{"compound": "HfN4Nb2Zr", "space_group": "P3m1", "system": "tungsten substituting for niobium (site 1 of 2), 1 in every 8 substituted", "method": "r2SCAN", "substitution energy [eV]": 2.28}
{"compound": "TaNb2N3", "space_group": "Imm2", "system": "V substituting for Nb (site 2 of 2), 1 in 8", "method": "TM", "remark": "doubtful: it includes the strain energy of another functional's geometry", "substitution energy [eV]": 0.33}
{"compound": "Ge4N3Sc10", "space_group": "I4/mmm", "system": "carbon substituting for nitrogen (site 1 of 2), 1 in every 6 substituted", "method": "optB88-vdW", "remark": "doubtful: it includes the strain energy of another functional's geometry", "substitution energy [eV]": 2.22}
{"compound": "Pt3RhSc3", "space_group": "R-3", "system": "iron substituting for rhodium (14-fold site), 1 in every 4 substituted", "method": "r2SCAN", "substitution energy [eV]": 1.08}
{"compound": "Bi3InS6", "space_group": "Cm", "system": "Se substituting for S (site 3 of 6), 1 in 18", "method": "rVV10", "substitution energy [eV]": 0.18}
{"compound": "Ti4GaC2Se", "space_group": "P-6m2", "system": "Nb substituting for Ti (site 2 of 2), 1 in 16", "method": "PBEsol", "substitution energy [eV]": 0.23}
{"compound": "zinc-blende MgSe", "space_group": "F-43m", "system": "Mo substituting for Mg, 1 in 27", "method": "AM05", "remark": "doubtful: it includes the strain energy of another functional's geometry", "substitution energy [eV]": 5.19}
{"compound": "Al3As3Ga5P5", "space_group": "Pm", "system": "sulfur substituting for phosphorus (site 5 of 5), 1 in every 10 substituted", "method": "PBEsol", "substitution energy [eV]": 0.15}
{"compound": "Si8Ti3V", "space_group": "C2", "system": "aluminum substituting for silicon (site 5 of 6), 1 in every 24 substituted", "method": "r2SCAN+SOC", "substitution energy [eV]": -0.07}
{"compound": "YbZn11", "space_group": "I41/amd", "system": "gallium substituting for zinc (site 1 of 3), 1 in every 22 substituted", "method": "PET-OMat-S (machine-learned potential)", "substitution energy [eV]": 0.23}
{"compound": "CuGaHg2Te4", "space_group": "I-42m", "system": "nickel substituting for copper, 1 in every 4 substituted", "method": "HSE06", "remark": "doubtful: it includes the strain energy of another functional's geometry", "substitution energy [eV]": 0.09}
{"compound": "Ga2In5Sb7", "space_group": "F222", "system": "tin substituting for indium (site 3 of 3), 1 in every 15 substituted", "method": "r2SCAN", "substitution energy [eV]": 0.29}
{"compound": "MnNi3S4", "space_group": "P-43m", "system": "selenium substituting for sulfur, 1 in every 16 substituted", "method": "HSE06", "substitution energy [eV]": 0.25}
{"compound": "MgSeTeZn", "space_group": "R3m", "system": "bismuth substituting for selenium, 1 in every 16 substituted", "method": "PBEsol", "substitution energy [eV]": 3.39}
{"compound": "InPd6Ti", "space_group": "P4/mmm", "system": "vanadium substituting for titanium, 1 in every 4 substituted", "method": "PBEsol", "substitution energy [eV]": 1.63}
{"compound": "Br4HgLi2", "space_group": "P-42m", "system": "indium substituting for mercury, 1 in every 4 substituted", "method": "mBEEF", "remark": "doubtful: it includes the strain energy of another functional's geometry", "substitution energy [eV]": -0.32}
{"compound": "HfPtSe8Zr2", "space_group": "P2/m", "system": "tellurium substituting for selenium (next to 2 Pt and 1 Zr), 1 in every 16 substituted", "method": "LDA", "remark": "doubtful: it includes the strain energy of another functional's geometry", "substitution energy [eV]": 0.43}
{"compound": "Ge2MnO7Sr2", "space_group": "P-421m", "system": "phosphorus substituting for oxygen (site 2 of 3), 1 in every 28 substituted", "method": "r2SCAN", "substitution energy [eV]": 4.70}
{"compound": "Na3MgHP2O8", "space_group": "P-1", "system": "Ge substituting for P, 1 in 6", "method": "r2SCAN+rVV10", "substitution energy [eV]": 5.67}
{"compound": "AlCa4Zn2", "space_group": "R-3m", "system": "silicon substituting for aluminum, 1 in every 4 substituted", "method": "BLYP", "remark": "doubtful: it includes the strain energy of another functional's geometry", "substitution energy [eV]": -0.14}
{"compound": "AuFe2Hf5", "space_group": "I4/mcm", "system": "zirconium substituting for hafnium (14-fold site), 1 in every 20 substituted", "method": "r2SCAN", "substitution energy [eV]": 0.13}
{"compound": "NaGeSbO5", "space_group": "C2/c", "system": "Al substituting for Ge, 1 in 6", "method": "PBEsol", "substitution energy [eV]": -0.88}
{"compound": "Ni", "space_group": "Fm-3m", "system": "Nb substituting for Ni, 1 in 27", "method": "MACE-MPA-0 (machine-learned potential)", "substitution energy [eV]": -0.77}
{"compound": "CuC2N3", "space_group": "Cmcm", "system": "Ir substituting for Cu, 1 in 6", "method": "rVV10", "substitution energy [eV]": 2.79}
{"compound": "Mg2HfIn", "space_group": "P4/mmm", "system": "Zr substituting for Hf, 1 in 8", "method": "r2SCAN+SOC", "remark": "doubtful: it includes the strain energy of another functional's geometry", "substitution energy [eV]": -0.53}
{"compound": "Al5Cr2Hf", "space_group": "C2/m", "system": "niobium substituting for hafnium, 1 in every 4 substituted", "method": "PBEsol", "remark": "doubtful: the cells may be in different spin or electronic states, so their differences needn't come from the stated change", "substitution energy [eV]": 0.30}
{"compound": "In3Mg12Rh", "space_group": "P4/mmm", "system": "gallium substituting for indium (site 2 of 2), 1 in every 6 substituted", "method": "MACE-MPA-0 (machine-learned potential)", "substitution energy [eV]": -0.01}
{"compound": "Bi3STe2", "space_group": "P-3m1", "system": "gold substituting for bismuth (next to 3 S), 1 in every 18 substituted", "method": "SevenNet-l3i5 (machine-learned potential)", "remark": "doubtful: it includes the strain energy of another functional's geometry", "substitution energy [eV]": 1.26}
{"compound": "AsGa3PSb", "space_group": "P21", "system": "tellurium substituting for antimony, 1 in every 8 substituted", "method": "PET-OMat-S+D3(BJ) (machine-learned potential)", "substitution energy [eV]": -0.22}
{"compound": "Rb2TeO4", "space_group": "I4/mmm", "system": "F substituting for O (next to 2 Te), 1 in 20", "method": "SevenNet-0 (machine-learned potential)", "substitution energy [eV]": -1.87}
{"compound": "Ge2Se2SnTe", "space_group": "P3m1", "system": "antimony substituting for germanium (site 2 of 4), 1 in every 12 substituted", "method": "HSE06", "remark": "doubtful: it includes the strain energy of another functional's geometry", "substitution energy [eV]": 0.74}
{"compound": "HgPb5Te6", "space_group": "C2/m", "system": "selenium substituting for tellurium (site 1 of 2), 1 in every 24 substituted", "method": "PBEsol", "substitution energy [eV]": -0.26}